Computed values

| compound | space group | system | functional | remark | result | observed |
|---|---|---|---|---|---|---|
| L12 AgCu₃ | - | on the lattice of PdCu3 | LDA | - | density of states within about 0.2 eV of the Fermi energy 0.310 states/eV per atom | - |
| MgAg₂SiS₄ | Pmn2₁ | - | r2SCAN | - | V/N 21.6 Å³ per atom | - |
| Li₂CrOF₅ | Cm | on the lattice of Li2MoOF5 | MVS | - | magnetization M 0.11 μB per atom | - |
| NaHgBiF6 | P3 | - | r2SCAN | - | electron effective mass m* 2.29 m₀ | - |
| zinc metatitanate | P-1 | +1% biaxial strain in the (001) plane | r2SCAN | - | static dielectric constant ε0 18.0 | unstrained ZnTiO3 (R-3): static permittivity = 21 (ceramic, at microwave frequency) |
| YCuSe₂ | P2/m | - | r2SCAN+D3(BJ) | - | direction-averaged hole mass mh (harmonic mean) 0.372 m₀ | - |
| La₂ZrScGe₂ | Immm | at 4 GPa | HSE06 | - | lowest q = 0 optical phonon frequency ν_opt (minus sign if imaginary) 76.59 cm^-1 | - |
| HfHgSe₂ | R-3m | - | SCAN | - | computed band gap 0.76 eV | - |
| FeNi₃Al₄ | P4/mmm | +2.4% biaxial strain in the (100) plane | PET-OMAD-S (machine-learned potential) | - | V/N 11.8 Å³ per atom | - |
| CdHg₃Zn₄S₈ | P3m1 | - | Stillinger-Weber (force field) | - | single-crystal elastic constant C44 24.35 GPa; isotropic Poisson ratio (VRH) 0.339; polycrystalline P-wave velocity 4.645 km s⁻¹; vt (polycrystal) 2.291 km s⁻¹; Debye temperature ΘD from the average sound velocity 272.1 K | - |
| Ta2WSiC4 | P3m1 | +1.6% biaxial strain in the (0001) plane | PBEsol | without LO-TO splitting | highest Γ-point phonon frequency 706 cm^-1 | - |
| HfV₅ | P-3m1 | - | HSE06 | - | density of states within about 0.2 eV of the Fermi energy 0.986 states/eV per atom | - |
| ordered Mo₀.₂₅W₀.₇₅S₃ | P4 | - | LDA | doubtful: it includes the strain energy of another functional's geometry | formation energy from the elements -0.43 eV atom⁻¹ | - |
| ordered ScZn₀.₇₅Mg₀.₂₅ | R-3m | on the lattice of Sc4Zn3Al | r2SCAN | - | room-temperature resistivity 33.3 uOhm cm | - |
| L21 TaRu₂Al | - | - | HSE06 | without LO-TO splitting | highest Γ-point phonon frequency 310 cm^-1 | - |
| LiAgO2 | C2/c | - | r2SCAN+D4 | - | V/N 11.4 Å³ per atom | - |
| Ir₂PdIn₂Ga | I4mm | - | HSE06 | - | V/N 16.0 Å³ per atom | - |
| Zn₂Hg₂SeTe₃ | Pmm2 | - | PBEsol | - | frequency of the highest optical mode at Γ in the computed cell 183.0 cm^-1; Hill-averaged shear modulus GH 18.05 GPa; E_VRH 48.11 GPa; isotropic Poisson ratio (VRH) 0.333; polycrystalline P-wave velocity 3.213 km s⁻¹; vt (polycrystal) 1.609 km s⁻¹ | - |
| LaScP | I4/mmm | - | PBEsol | - | V/N 22.6 Å³ per atom | - |
| Sc3GaO | Pmmm | - | LDA | doubtful: it includes the strain energy of another functional's geometry | total energy with respect to the Pm-3m structure 115.4 meV atom⁻¹ | - |
| AlB2-type VB2 | P6/mmm | - | LDA | - | density of states within about 0.4 eV of the Fermi energy 0.380 states/eV per atom | - |
| La₂Ta₃NbRu₆ | I4mm | - | r2SCAN | doubtful: the cell and its end members may not have kept one structure | alloy formation enthalpy from the P4/mmm parent compounds LaNb₂Ru₃ and LaTa₂Ru₃ -1.807 meV atom⁻¹ | - |
| LuSc₂S₄ | C2/m | - | WC | doubtful: it includes the strain energy of another functional's geometry | alloy formation enthalpy from the C2/m parent compounds Sc₃S₄ and Lu₃S₄ -0.473 meV atom⁻¹ | - |
| NaBaSrO6I | R3 | - | CAM-B3LYP | - | computed band gap 7.06 eV | - |
| MgHg5Se4Te2 | P3m1 | -2% biaxial strain in the (0001) plane | LDA | - | V/N 28.9 Å³ per atom | - |
| Ba4Te3O | Pm-3m | - | r2SCAN+D3(BJ) | - | V/N 39.3 Å³ per atom | - |
| Cu₂ZnI₄ | I-42m | - | rMS-RPBEl | - | direction-averaged hole mass mh (harmonic mean) 0.678 m₀ | - |
| Cs₆OS₂ | P-3m1 | - | r2SCAN | - | V/N 36.7 Å³ per atom | - |
| tin sesquioxide | R-3 | -1.2% biaxial strain in the (0001) plane | rVV10 | - | computed band gap 2.35 eV | - |
| MgRh2Al | P4/mmm | - | r2SCAN | - | formation energy from the elements -0.89 eV atom⁻¹ | - |
| Mo₂TiTe₆ | R-3 | - | r2SCAN+rVV10 | - | formation energy from the elements -0.35 eV atom⁻¹ | - |
| In₂Ga₂S₅Se | C2 | - | r2SCAN | - | lowest q = 0 optical phonon frequency ν_opt (minus sign if imaginary) 58.75 cm^-1 | - |